r2SCAN gives a (001)-oriented surface of tetragonal ZrGeSb (P4/nmm) a surface energy of 0.85 J/m².